detailed balance with unit sticking on r2SCAN+rVV10//rev-vdW-DF2 predicts that Mo(321) with adsorbed CH3CCH (remark: the same calculation in rev-vdW-DF2 missed its lab check on binding energies) has a log10 k_des (s⁻¹) at 200 °C of -25.4, a log10 k_des (s⁻¹) at 300 °C of -17.9 and a log10 k_des (s⁻¹) at 400 °C of -12.7.
detailed balance with unit sticking on optB88-vdW//rev-vdW-DF2 predicts that SiI4 on Si-terminated tetragonal MoSi2(112) (remark: the same calculation in rev-vdW-DF2 missed its lab check on binding energies; an adsorbate has partly split; some starts fell apart, so it may be short-lived) has a log10 k_des (s⁻¹) at 200 °C of -6.2, a log10 k_des (s⁻¹) at 300 °C of -2.4 and a log10 k_des (s⁻¹) at 400 °C of 0.3.
detailed balance with unit sticking on RPBE//rev-vdW-DF2 predicts that Ir(211) with adsorbed HCOOH (remark: the same calculation in rev-vdW-DF2 missed its lab check on binding energies) has a log10 k_des (s⁻¹) at 200 °C of 12.0, a log10 k_des (s⁻¹) at 300 °C of 12.7 and a log10 k_des (s⁻¹) at 400 °C of 13.2.
detailed balance with unit sticking on rev-vdW-DF2 predicts that Al(N(CH3)2)F2 adsorbed on Al/Co-terminated CoAl(110) (remark: this method missed its lab check on binding energies) has a log10 k_des (s⁻¹) at 200 °C of -4.7, a log10 k_des (s⁻¹) at 300 °C of -0.7 and a log10 k_des (s⁻¹) at 400 °C of 2.0.
detailed balance with unit sticking on r2SCAN+rVV10//rev-vdW-DF2 predicts that Ni(EtCp)2 adsorbed on Ni-terminated δ-Ni2Si(100) (axes b < a < c) (remark: the same calculation in rev-vdW-DF2 missed its lab check on binding energies) has a log10 k_des (s⁻¹) at 200 °C of -1.2, a log10 k_des (s⁻¹) at 300 °C of 2.4 and a log10 k_des (s⁻¹) at 400 °C of 5.0.
detailed balance with unit sticking on optB88-vdW//rev-vdW-DF2 gives CH3CHCH2* on Al-terminated θ-CuAl2(001) (remark: the same calculation in rev-vdW-DF2 missed its lab check on binding energies) a log10 k_des (s⁻¹) at 200 °C of 5.7, a log10 k_des (s⁻¹) at 300 °C of 7.7 and a log10 k_des (s⁻¹) at 400 °C of 9.1.
detailed balance with unit sticking on optB88-vdW//rev-vdW-DF2 gives TiCl3/C54-TiSi2(131) (Si/Ti-terminated, axis convention a < b < c) (remark: the same calculation in rev-vdW-DF2 missed its lab check on binding energies) a log10 k_des (s⁻¹) at 200 °C of -28.2, a log10 k_des (s⁻¹) at 300 °C of -20.2 and a log10 k_des (s⁻¹) at 400 °C of -14.7.
detailed balance with unit sticking on rev-vdW-DF2 predicts that H2 adsorbed on Si-terminated MnP-type RhSi(011) (axes b < a < c) (remark: this method missed its lab check on binding energies) has a log10 k_des (s⁻¹) at 200 °C of 11.7, a log10 k_des (s⁻¹) at 300 °C of 11.7 and a log10 k_des (s⁻¹) at 400 °C of 11.6.
detailed balance with unit sticking on rev-vdW-DF2 gives c-C5H6/NiAl(110) (Al/Ni-terminated) (remark: this method missed its lab check on binding energies) a log10 k_des (s⁻¹) at 200 °C of 11.1, a log10 k_des (s⁻¹) at 300 °C of 12.3 and a log10 k_des (s⁻¹) at 400 °C of 13.0.
detailed balance with unit sticking on r2SCAN+rVV10//rev-vdW-DF2 predicts that Ru(0001) with adsorbed RuO2 (remark: the same calculation in rev-vdW-DF2 missed its lab check on binding energies) has a log10 k_des (s⁻¹) at 200 °C of -39.9, a log10 k_des (s⁻¹) at 300 °C of -29.9 and a log10 k_des (s⁻¹) at 400 °C of -22.8.
detailed balance with unit sticking on r2SCAN+rVV10//rev-vdW-DF2 predicts that CpH adsorbed on Si-terminated NiSi2(111) (remark: the same calculation in rev-vdW-DF2 missed its lab check on binding energies) has a log10 k_des (s⁻¹) at 200 °C of 1.5, a log10 k_des (s⁻¹) at 300 °C of 4.4 and a log10 k_des (s⁻¹) at 400 °C of 6.4.
detailed balance with unit sticking on optB88-vdW//rev-vdW-DF2 gives Si2H6 on Si-terminated CoSi2(111) (remark: the same calculation in rev-vdW-DF2 missed its lab check on binding energies; an adsorbed state has a lower form, perhaps behind a barrier) a log10 k_des (s⁻¹) at 200 °C of 11.0, a log10 k_des (s⁻¹) at 300 °C of 11.6 and a log10 k_des (s⁻¹) at 400 °C of 12.0.